At the vdW-DF3-opt1 level, a (110) slab of ordered Ta₁.₅Nb₀.₅Mn (t_film ≈ 9 Å, surface ∥ parent {110}_cubic, outermost Mn → Re) shows a mean density of states in a window of roughly ±0.2 eV centred on EF of 0.899 states/eV per atom.
According to HISS, a (11-20) slab of GaCuMn (slab thickness of about 8 Å) has a mean density of states in a window of roughly ±0.2 eV centred on EF of 0.281 states/eV per atom, a spin polarization near the Fermi level of -22.17 % and a max. atomic spin moment ms of 4.312 Bohr magnetons.
At the r2SCAN meta-GGA level, the (11-20) surface of Cr2GaC (space group R-3m) (7.1 Å film) shows a mean density of states in a window of roughly ±0.2 eV centred on EF of 0.583 states/eV per atom, a spin polarization near the Fermi level of 18.40 % and a max. atomic spin moment ms of 2.954 Bohr magnetons.
At the HSE06 hybrid DFT level, WTaTi(11-20) (space group P3m1) (film thickness 4.5 Å) shows a mean density of states in a window of roughly ±0.2 eV centred on EF of 1.142 states/eV per atom.
At the HSEsol level, Zn₂AgSc₄Mg(11-20) (space group R-3m) (film thickness 9.6 Å) shows a mean density of states in a window of roughly ±0.2 eV centred on EF of 0.735 states/eV per atom.
According to HSE06 hybrid DFT, a (0001) slab of Ca (approx. thickness 13 Å, Cd instead of the outermost Ca) has a mean density of states in a window of roughly ±0.2 eV centred on EF of 0.751 states/eV per atom.
According to r2SCAN meta-GGA, InMoHf₂(110) (space group P4/mmm) (film thickness 7.2 Å) has a mean density of states in a window of roughly ±0.2 eV centred on EF of 1.020 states/eV per atom.
According to r2SCAN meta-GGA, a two-dimensional crystal of PtTaS₂Se₂ (space group Cm) (N = 4 layers) has a mean density of states in a window of roughly ±0.2 eV centred on EF of 0.576 states/eV per atom.
At the HISS level, the (100) surface of Au2In2Bi (space group Cmc21) (6.4 Å film) (remark: doubtful) shows a mean density of states in a window of roughly ±0.2 eV centred on EF of 0.236 states/eV per atom.
At the BEEF-vdW level, Sb₂CrS₆ (space group C2/m) shows a mean density of states in a window of roughly ±0.2 eV centred on EF of 0.350 states/eV per atom, a spin polarization near the Fermi level of -28.18 % and a max. atomic spin moment ms of 2.671 Bohr magnetons.
At the LDA (VWN) level, AlAgAu₂(110) (space group P4/mmm) (film thickness 4.4 Å) shows a mean density of states in a window of roughly ±0.2 eV centred on EF of 0.514 states/eV per atom.
At the HISS level, Zn₅NiSc₆(010) (space group Cmmm) (film thickness 13.9 Å) shows a mean density of states in a window of roughly ±0.2 eV centred on EF of 0.473 states/eV per atom.
According to r2SCAN meta-GGA, a (001) film of TiGa2 (about 12 Å thick, with Ge for the outermost Ga) has a mean density of states in a window of roughly ±0.2 eV centred on EF of 0.474 states/eV per atom.
According to DFT (PBEsol), GaPd₂SrSi(100) (space group P4/nmm) (film thickness 4.3 Å) has a mean density of states in a window of roughly ±0.2 eV centred on EF of 0.440 states/eV per atom.
At the r2SCAN+rVV10 level, Sn₄In₂NiSc₂ (space group Cmmm) shows a mean density of states in a window of roughly ±0.2 eV centred on EF of 0.503 states/eV per atom.
At the HSE06 hybrid DFT level, AgAu₅(10-10) (space group P-62m) (film thickness 17.2 Å) shows a mean density of states in a window of roughly ±0.2 eV centred on EF of 0.243 states/eV per atom.